Calculated properties

adsorbate-free Ru(0001) against non-crystalline Si3N4 with 4.3 NH2 and 4.3 NH per square nanometre, initial uptake of bis(ethylcyclopentadienyl)ruthenium after the inhibitor hexafluoroacetylacetone (enol) (100 Pa; a layer with a one-molecule gap in each cell wherever it stays), precursor pressure of 10 Pa
functional: transition-state theory on optB88-vdW//r²SCAN+rVV10 (no better than guessing on published processes)
remark: r2SCAN+rVV10 missed its lab check on sticking probabilities; first steps on ideal surfaces, not a film's selectivity; one patch of a glass that a learned potential made; the limits are for a further step that takes 1 s or no time; the slab has a lower form; this approach missed its lab check on selectivity; uptake on Ru(0001) may be too high
lower limit of log10 of the uptake rate on Ru(0001) over that on Si3N4 (150 °C): 0.0
upper limit of log10 of the uptake rate on Ru(0001) over that on Si3N4 (150 °C): 18.7